r2SCAN with HSE06 band edges predicts that a Re substitutional on Li in ferroelectric LiNbO3 (space group R3c) (remark: a charge may not be stable) has a zero phonon line (hole capture at charge +3) of 2.53 eV, a relaxation energy (hole capture at charge +3) of 1.04 eV, a mean phonon energy (hole capture at charge +3) of 72 meV, a lower bound on the Huang Rhys factor (hole capture at charge +3) of 14.5, a classical barrier to nonradiative capture (hole capture at charge +3) of 0.53 eV and an emission width at 300 K (hole capture at charge +3) of 0.69 eV.
r²SCAN predicts that Y at the Σ17 (530)[001] STGB in bcc Mo (one solute atom per 0.87 nm²) (remark: only its sign was checked against measurements) has a Rice-Wang change in the work of separation per solute atom (negative if embrittling) (solute at its most stable site on either fracture surface) of -2.14 eV and a change in the work of separation per area (solute at its most stable site on either fracture surface) of -0.39 J/m².
ωB97M-V/SMD//B3LYP-D4 gives the aqueous reaction of OH⁻ and N(CH3)4⁺ with SiH(OH)2-NHSiH3 (a model cluster for Si3N4) that breaks the Si–N bond (3 further explicit waters, etchant at 1 mol/L, its parts already together, associative path) (remark: this method missed its lab check; ωB97M-V's Si-N barriers are far below those from measured etch rates) a gas-phase electronic part of the Gibbs energy barrier at 25 °C of 53.9 kJ/mol, a continuum solvation part of the Gibbs energy barrier at 25 °C of -5.0 kJ/mol, a zero-point part of the Gibbs energy barrier at 25 °C of 0.5 kJ/mol, a thermal enthalpy part of the Gibbs energy barrier at 25 °C of -8.5 kJ/mol and an entropic (-TΔS) part of the Gibbs energy barrier at 25 °C of 20.4 kJ/mol.
RPBE predicts that an isolated Ta adatom on Pt(111) under 3% biaxial compressive strain (remark: the same calculation in r2SCAN+rVV10 missed its lab check on metal adatoms) has an adsorption energy from the free atom (negative if bound) of -7.089 eV.